Crystal & Functional & Remark & Result \\
\hline
Fd-3m LaPt2(111) on Fm-3m Ag(111) & r2SCAN+rVV10 & - & separation work 2.21 J m-2; closest atomic contact across the interface 2.80 Å; Φ(LaPt$_{2}$) − Φ(Ag) -1.11 eV \\
crystalline TaC gate on amorphous Al$_{2}$O$_{3}$, with 7 interfacial O atoms per nm² & r2SCAN & a learned potential made the glass & electrode work function (WF) after interface cleavage 5.114 eV \\
Ir(001) bonded to MgCO$_{3}$(10−14) (calcite structure) & r2SCAN+rVV10 & - & film–substrate separation 2.05 Å \\
film of cubic C(111) on GeSe(100) & r2SCAN+rVV10 & - & closest atomic contact across the interface 2.04 Å \\
film of BaGeO$_{3}$(001) on SrMg$_{2}$Sb$_{2}$(10-11) & r2SCAN+rVV10 & - & separation work 0.70 J m-2; closest atomic contact across the interface 2.01 Å; interface dipole -1.76 eV \\
film of TaAs$_{2}$(20-1) on triclinic HfZrO$_{4}$(101) [baddeleyite (-101)] & r2SCAN+rVV10 & this method failed a lab check: work of separation & separation work 1.31 J m-2 \\
film of Sb$_{2}$S$_{3}$(100) on SrH$_{2}$(100) & r2SCAN+rVV10 & - & separation work 0.39 J m-2; closest atomic contact across the interface 2.15 Å; interface dipole 0.57 eV \\
film of YRh$_{2}$ on F-terminated diamond(001) & r2SCAN & - & areal energy density of the interface -2.91 J m-2 \\